* bare Mo(110), surface Mo atom (bonded to 10 Mo, and to N and Ta of the adsorbate; 0.2 Å above the adsorbate-free surface's top heavy atom; one of 3 alike) beside intact adsorbed Ta(NMe2)5, coverage 0.89 per nm²: r²SCAN on r²SCAN+rVV10 geometries (remark: partly dissociated, with a bond stretched by over 18%; at best metastable, as a reacted form is lower) Q_Bader of Mo (ground state) 0.15 e, atoms-in-molecules (AIM) charge on Mo with the core vacancy present and its charge counted -0.30 e, initial-state ΔBE(Mo 3d5/2) range across like atoms (max − min) 0.06 eV
* Au in Fm-3m, Mo substituting for Au at an intrinsic stacking fault (ISF) on (111): DFT-r2SCAN QTAIM charge of Mo in the site adjacent to the fault plane 1.07 e, nearest-neighbour distance of Mo at the site closest to the fault plane 2.895 Å, QTAIM charge of Mo at a site remote from the fault 1.07 e, nearest-neighbor distance of Mo far from the fault 2.894 Å, relaxation volume at a bulk-like site far from the fault plane -0.1 Å3
* added Mo atom in a-GeO2, q = +1, cell-to-cell mean: DFT-r2SCAN (remark: a learned potential made the glass; charge or spin leaves the guest in some cells) atoms-in-molecules charge of Mo at the migration TS 2.21 e, M_tot at the migration TS 1 μB, first-neighbor distance of Mo at the saddle point for migration 1.67 Å, deformation energy of the glass at the diffusion transition state 12.95 eV
* Ir in Fm-3m, Mo migration by the vacancy mechanism, on Ir's site, paired with a vacancy of Ir: DFT-r2SCAN q_Bader(Mo) at the transition state 1.23 e, m_Mo at the TS 0.59 μB, transition-state relaxation volume -1.1 Å3, nearest molybdenum-iridium distance at the transition state 2.46 Å